DFT results

Crystal  System  Method  Remark  ¹¹⁵In NQCC (C_Q) [MHz]  ηQ
amorphous InGaZnO_x (In/Ga/Zn molar ratio 3/1/1)  In atom (bonded to 5 O; 3.88 Å from the defect) at interstitial H (charge -1; as a hydroxyl; nearest metals Ga at 2.4 Å, In at 2.5 Å, In at 2.6 Å, Ga at 2.9 Å and In at 3.1 Å)  r2SCAN  such values missed their lab check, which had only other elements; a learned potential made the glass; it may ionize in a larger cell; metals trap two of the electrons, and in HSE06 such forms are almost never as stable as charge +1; includes a lasting rearrangement of the glass  126  0.42